ZnSiSb2 [I-42d] was studied in HSE06, where its computed electronic band gap equals 1.2 eV.